First-principles data

interstitial B at the coincidence interface of Al-terminated θ-CuAl2(001) with O-terminated α-quartz SiO2(0001), one solute atom per 1.08 nm², matched at 3:5 surface cells, rotated by 15°, SiO2 strained by 3.5% and -0.4% by r2SCAN (remark: not checked against measurements; an idealized interface, with no sites tried inside the SiO2; the partner has distorted; the conductor would break within itself first; the fracture surfaces are metastable; the bare oxygen-rich face may have a lower form) => E_seg^FS, interstitial solute from bulk CuAl2 to the CuAl2 fracture surface (negative = bound) -0.12 eV
cristobalite-like GeSe2 (space group I-42d), H on Se's site by HSE06 (remark: a charge may not be stable; the host's gap may be too narrow; this method missed its lab check) => E(0/+) - E_VBM 0.96 eV, E_CBM - E(0/+) 1.51 eV, E(−/0) - E_VBM 1.00 eV, E_CBM - E(−/0) 1.47 eV
fcc Ir(111) with 7.8 H atoms per nm², deposited at random and annealed, mean of 2 samples, 102 Å² surface cell by LAK + Boltzmann transport (remark: the same calculation in r2SCAN missed its lab check) => 1 − p, with p the Fuchs specularity parameter (0 for specular reflection) 0.799, surface-scattering contribution to the resistivity–thickness product per surface, thick-film limit 4.73 μΩ cm nm
CH4(ads) → CH3(ads) + H(ads) on the Ru(10-11) surface by harmonic transition-state theory on r2SCAN+rVV10//rev-vdW-DF2 (remark: the same calculation in rev-vdW-DF2 missed its lab check on barriers) => log10(k_1/s⁻¹), forward step, T = 200 °C 6.6, log10(k_1/s⁻¹), forward step, T = 300 °C 7.5, log10(k_1/s⁻¹), forward step, T = 400 °C 8.1, log10(k_rev/s⁻¹) at 300 °C, per site at unit coverages 1.3, log10 of the reactive sticking coefficient at 300 °C -3.4
subsurface interstitial H under the Pd(111) surface, 1.7 H atoms/nm², most stable site 2.15 to 4.3 Å deep by r2SCAN+rVV10 on rescaled rev-vdW-DF2 geometries (remark: the same calculation in rev-vdW-DF2 missed its lab check on pure metals) => incorporation energy of H with μ_H = ½ E(H2) (gas-phase molecule, negative if exothermic) -0.10 eV, relative energy (on-surface hydrogen taken as zero) 0.60 eV
N on O's site in amorphous InGaZnO4 of low density (5.53 g/cm³), at an O site originally bonded to Zn at 2.07 Å, In at 2.09 Å, In at 2.15 Å, Zn at 2.17 Å by HISS (remark: a learned potential made the glass; not checked against measurements, and a related check on crystals missed; a single hole may be bound too weakly; one site in one model) => effective electron correlation energy (U) 1.12 eV
B-for-Ta substitution in amorphous Ta2N, averaged over sites by r2SCAN (remark: not checked against measurements; a learned potential made the glass; some hops don't start from their lowest state; sites were chosen for an easy hop of the host's atom) => ΔE‡ for the hop into a neighboring Ta vacancy 0.43 eV
gas-phase ion-pair formation e⁻ + SnF4(SMe2) → SnF4⁻ + Me2S⁺ + e⁻ by r2SCAN-D4//ωB97X-D3(BJ) (remark: not checked against measurements) => reaction threshold energy from thermochemistry at 0 K 6.93 eV
monoclinic ZrO2 (space group P21/c), interstitial N, charge +3, atom: Zr with 7 O at 2.00 to 2.34 Å and 1 N at 2.70 Å, 2.7 Å from the defect by HSE06 ΔSCF on r2SCAN geometries (remark: such values missed their lab check, which had only other elements) => Zr 3d core-level shift relative to the perfect crystal 0.92 eV
adsorbed H2O on Si(111):CH3 with every surface Si site bearing one CH3, intact molecule, surface coverage 0.87 nm^-2 by RPA+rSE@PBEsol//r2SCAN+rVV10 (remark: not checked against measurements) => binding energy to the surface (negative if bound) -0.11 eV
dissociation of adsorbed Si2H6 into adsorbed SiH3SiH2 and H on Cl-precovered Rh(111) (4.0 Cl atoms per nm²), surface cell area 1.01 nm² by optB88-vdW//rev-vdW-DF2 (remark: not checked against measurements; it may split as it lands; a bond is so stretched that an adsorbate may be little more than its pieces; an adsorbed state may be short-lived) => ΔE_rxn (species adsorbed separately) -2.75 eV
α-AlF3(01-12) (CN = 5 site), reaction Al(hfac)2* + F* → Al vacancy + AlF(hfac)2(g) at a top Al atom (originally bonded to 5 F), 1.92 nm² surface cell by RPBE//r2SCAN+rVV10 (remark: not checked against measurements; a state may be metastable) => ΔE_des of the etch product -0.64 eV
non-bridging O with a dangling bond, bonded to one Si, near the SiO2/Si(001) interface of model 4, in the amorphous SiO2, 7.4 Å away from interface 1 by HSE06 (remark: one site in one model) => total spin moment in charge state 0 1 μB, nearest-neighbour distance of the O atom (O–Si), q = 0 1.652 angstrom, q_IAO(O), charge state 0 -0.48 e, largest Hirshfeld atomic magnetic moment, on O, in charge state 0 0.89 μB
CCHCHCHC(ads) → CCHCCHC(ads) + H(ads) on the Ni(111) surface by optB88-vdW//rev-vdW-DF2 (remark: the same calculation in rev-vdW-DF2 missed its lab check) => intrinsic activation energy of the surface step, from the adsorbed reactant 1.42 eV
H2* on F-precovered Mo(321), 10.8 F nm⁻², surface cell area 1.11 nm² by r2SCAN+rVV10//rev-vdW-DF2 (remark: the same calculation in rev-vdW-DF2 missed its lab check on clean surfaces; it may split as it lands; it binds differently on the clean surface) => shift in adsorption energy vs. the clean surface (positive if weaker) 0.49 eV
F on O's site in amorphous In-Ga oxide (In:Ga = 1:1), at an O site originally bonded to Ga at 1.98 Å, Ga at 2.04 Å, In at 2.16 Å, In at 2.54 Å, Fermi level at the conduction band minimum, against ½F2 and ½O2 by HSE06 (remark: a learned potential made the glass; not checked against measurements; one site in one model) => formation energy in charge state +1 -0.76 eV, formation energy in charge state -1 0.85 eV
IrAl3 (space group P63/mmc) by RPBE//rev-vdW-DF2 => enthalpy of formation at 298 K (harmonic approximation) -0.646 eV/atom
gas-phase dissociative ionization e⁻ + nHexNH2 → CH3CH2CH2CH2CH2⁺ (rearranged) + CH2NH2 + 2 e⁻, parent molecule: hexylamine by ωB97M-V//ωB97X-D3(BJ) => reaction threshold energy from thermochemistry at 0 K 10.27 eV
O adatom on Al/Rh-terminated RhAl(110) by rev-vdW-DF2 (remark: this method missed its lab check) => formation energy with H2O(g) and H2(g) as reference states -0.56 eV
Cu (space group Fm-3m), O-P pair (interstitial O and P on Cu's site), 108-site supercell, 3.98 Å apart, sharing 1 host neighbour, O beside 6 Cu by r2SCAN => V_rel(pair) − ΣV_rel(isolated defects) -0.4 Å3, max. displacement of a matrix atom 0.24 angstrom, Bader charge on O -1.14 e, shortest oxygen-copper distance 1.96 angstrom, Bader charge on P -0.56 e, shortest phosphorus-copper distance 2.38 angstrom
cubic BAs (space group F-43m), Se on As's site, charge +1, no free-carrier scattering, 1e20 defects/cm³ by HSE06 (partly with r2SCAN force constants) + T-matrix and Boltzmann transport (remark: the same calculation in r2SCAN missed its lab check on dopants that give free carriers) => average defect scattering rate of 1.5 THz phonons from the force-constant difference alone 0.0056 ns⁻¹, average defect scattering rate of 2 THz phonons from the force-constant difference alone 0.017 ns⁻¹, average defect scattering rate of 3 THz phonons from the force-constant difference alone 0.088 ns⁻¹, average defect scattering rate of 4 THz phonons from the force-constant difference alone 0.41 ns⁻¹, average defect scattering rate of 6 THz phonons from the force-constant difference alone 1.8 ns⁻¹, average defect scattering rate of 8 THz phonons from the force-constant difference alone 5.7 ns⁻¹
amorphous phase of In-Ga-Zn-O with 4:1:1 cation stoichiometry, O atom (bonded to 3 In and 1 Ga; to 2 In and 1 Ga without the defect; 3.38 Å from the defect) at an O vacancy (charge 0; the missing O was bonded to 2 In and 1 Ga; nearest metals In at 1.6 Å, In at 1.8 Å, Ga at 2.8 Å, In at 3.2 Å and In at 3.9 Å) by r2SCAN (remark: not checked against measurements; a learned potential made the glass; includes a lasting rearrangement of the glass; with the core hole its sign may differ) => initial-state contribution to the O 1s binding energy shift from the average over O atoms in the defect-free film 0.30 eV, ΔE_B(O 1s, initial state) with respect to the same site in the defect-free cell 0.16 eV
*Al(C2H5)3 → *Al(C2H5)2 + *C2H5 on the Al-terminated (110) facet of Al3Ta by optB88-vdW//rev-vdW-DF2 (remark: the same calculation in rev-vdW-DF2 missed its lab check; it probably has a faster way to split; an earlier saddle may be higher; the top lies below the separated reactants or products) => intrinsic activation energy of the surface step, from the adsorbed reactant 0.05 eV, transition-state energy referenced to the vapour-phase reactant -1.34 eV
MgO (space group Fm-3m), Sn on Mg's site, charge 0 by r2SCAN (remark: such values missed their lab check, which had only other elements; the frozen core may make Mg's shifts 10 to 20% too large) => initial-state Mg 2p core-level binding-energy shift relative to the perfect crystal, averaged over 9 atoms 3.0 Å from the defect center 0.15 eV, initial-state Mg 2p core-level binding-energy shift relative to the perfect crystal, averaged over 6 atoms 4.3 Å from the defect center -0.23 eV
substrate-free HfO2 film 6 cation layers thick, cut parallel to the (110) plane of the tetragonal P42/nmc crystal, 1 adsorbed HCl per face per 26 Å² surface unit cell, indices based on a 3.6 × 3.6 × 5.2 Å unit cell by r2SCAN on r2SCAN+rVV10 geometries (remark: not checked against measurements; the film left that phase as it relaxed, and what it became depends on the search; sensitive to the arrangement of H) => absolute vacuum-level difference between the two surfaces 0.00 eV
amorphous SiO2 with 4.1 OH per nm², dichlorobis(cyclopentadienyl)hafnium adsorbed on a full inhibitor layer of acetic acid (bound by AcOH + OH* → C2H3O2* + H2O; 3.4 per nm²), 1.45 nm² cell, gas at 10 Pa by transition-state theory on r2SCAN+rVV10 (remark: not checked against measurements; one patch of a glass that a learned potential made; the slab has a lower form; with estimated vibrations) => log10 of the fractional coverage of physisorbed or chemisorbed intact molecules in equilibrium with the gas at 250 °C, not counting reactions -5.6
gaseous SbH2(OiPr)⁺, doublet, cation of: dihydrido(isopropoxo)antimony by ωB97X-D3(BJ) (remark: the ion is at best metastable) => net Hirshfeld charge on the Sb atom 0.75 e, Hirshfeld atomic charge of each terminal H bound to the Sb centre 0.05 e, isopropoxide ligand charge (Hirshfeld) 0.16 e, Hirshfeld spin population on the Sb atom 0.55, Hirshfeld spin population ρ_spin of each single-atom H substituent on the central Sb 0.07, Hirshfeld fragment spin of the propan-2-olato ligand 0.30
single Ru-for-Ni substitution 4.0 Å under the mixed Ni–Si termination of NiSi(111), b < a < c setting by rev-vdW-DF2 => height of Ru relative to the top atomic plane of the clean surface -3.92 angstrom, Ru displacement from the ideal lattice site 0.06 angstrom, closest ruthenium–silicon contact distance 2.33 angstrom, closest ruthenium–nickel contact distance 2.72 angstrom, Ru Bader charge -1.03 e, Δr_max (host atoms) 0.11 angstrom
CH3 on Si-terminated NiSi2(111) by detailed balance with unit sticking on RPBE//rev-vdW-DF2 (remark: the same calculation in rev-vdW-DF2 missed its lab check on binding energies) => log10 of the desorption rate constant in s⁻¹ at 200 °C -6.7, log10 of the desorption rate constant in s⁻¹ at 300 °C -2.7, log10 of the desorption rate constant in s⁻¹ at 400 °C 0.0
amorphous phase of TiO2, reaction Ti-O + H2O → Ti-OH + H-O of one molecule with one Ti-O bond, attack on the Ti of an TiO5 unit at one 1.88 Å bond chosen for a low saddle point, leaving O shared by 3 Ti at 101° and 127° to that bond by r2SCAN+rVV10 (remark: a learned potential made the glass; other bonds change too) => zero-point energy correction to the pre-reaction complex energy (relative to the free gas and the empty glass) 0.12 eV
TaCl5 adsorbed on N-terminated ε-TaN(10-11) by RPBE//rev-vdW-DF2 (remark: the same calculation in rev-vdW-DF2 missed its lab check) => ΔE_ads (negative for stable adsorption) -2.21 eV, formation energy, ΔE_form, using solid Ta, HCl gas and H2 gas as references -5.96 eV
surface decomposition of HCHO* to CH2* + O* on the Si termination of Mo5Si3(110) by harmonic transition-state theory on r2SCAN+rVV10//rev-vdW-DF2 (remark: the same calculation in rev-vdW-DF2 missed its lab check on barriers) => log10(k_1/s⁻¹), forward step, T = 200 °C 1.9, log10(k_1/s⁻¹), forward step, T = 300 °C 4.0, log10(k_1/s⁻¹), forward step, T = 400 °C 5.4, log10(k_rev/s⁻¹) at 300 °C, per site at unit coverages -6.5, log10 of the reactive sticking coefficient at 300 °C 0.0